* Sc3Ga5O12 in Ia-3d, N_O defect: r2SCAN with HSE06 band edges (remark: further charges may be stable) photoluminescence linewidth at 300 K for recombination of a conduction-band electron with the defect in charge state 0 0.72 eV
* Ba(PF6)F in P-1, Va_F defect, 2i site at (0.28, 0.59, 0.59): r2SCAN with HSE06 band edges full width at half maximum of the emission band at 300 K for hole capture at charge -1 1.02 eV